Computed values

Fr2ZrAs2 (Cmc21) by r²SCAN+rVV10 → calculated band gap 0.34 eV
monoclinic PtGa2Br8 (C2/m, No. 12) by HSE06 → calculated band gap 3.27 eV
orthorhombic Ac2Cu2O5 (Pmmm, No. 47) by HSE06 → calculated band gap 2.75 eV
Ag2GeTe3 (Imm2) by HSE06 → calculated band gap 0.00 eV [measured: Ag2GeTe3 (phase not stated): band gap 0.25 eV (thermal gap, transport)]
orthorhombic dichlorophosphazene (PNCl2) (Pna2_1, No. 33) by HSE06 → calculated band gap 5.85 eV
RbZnAuS2 (Cmme) by HSE06 → calculated band gap 2.58 eV
orthorhombic Ba2RhNbO6 (Cmcm, No. 63) by HSE06 → calculated band gap 1.68 eV
cubic LiTiPtGa (F-43m, No. 216) by r²SCAN → calculated band gap 0.00 eV
orthorhombic Ba2FeP2 (Ibam, No. 72) by r²SCAN → calculated band gap 0.00 eV
rhombohedral MgRhF6 (R-3, No. 148) by HSE06 → calculated band gap 2.19 eV
MnSnS2 (P4/nmm) by r²SCAN → calculated band gap 0.46 eV
rhombohedral K3Ag3P2 (R-3m, No. 166) by HSE06 → calculated band gap 1.80 eV
orthorhombic lithium digermanate (Li2Ge2O5) (Ccc2, No. 37) by HSE06 → calculated band gap 5.36 eV
tetragonal Ca2V3O5 (P4_2/m, No. 84) by r²SCAN → calculated band gap 1.52 eV
cubic VAu3 (Pm-3m, No. 221) by PBE → calculated band gap 0.00 eV
monoclinic Li2BaPbO4 (C2/m, No. 12) by r²SCAN → calculated band gap 1.87 eV